First-principles data

HSEsol run on intermetallic CoIn₂(0 1 0) (Fddd, orthorhombic), 9.4 Å thick layer finished: calculated band gap = 0.00 eV
r2SCAN run on zirconium germanide (ZrGe₃) (Cmcm, orthorhombic), (0 0 1) face, 5.7 Å thick layer finished: calculated band gap = 0.00 eV
LDA run on intermetallic AgCu₉(1 1 0) (P4/mmm, tetragonal), 3.7 Å thick layer finished: calculated band gap = 0.00 eV
HSE06 run on magnesium lead selenide (MgPbSe₂) (R3m, rhombohedral), (112̄0) face, 10.0 Å thick layer finished: calculated band gap = 2.30 eV
r2SCAN+SOC run on intermetallic Pd₃Au₄Cu(0 1 0) (C2/m, monoclinic), 10.0 Å thick layer finished: calculated band gap = 0.00 eV
HSE06 run on intermetallic Pd₅Cu₄(1 0 1) (I4/mmm, tetragonal), 6.7 Å thick layer finished: calculated band gap = 0.00 eV
r2SCAN run on lead tin oxide (Pb₃SnO₆) (R3̄, rhombohedral), (112̄0) face, 11.9 Å thick layer finished: calculated band gap = 1.16 eV
PBEsol run on barium silicide (BaSi) (Pnma, orthorhombic), (0 1 0) face, 4.1 Å thick layer finished: calculated band gap = 0.00 eV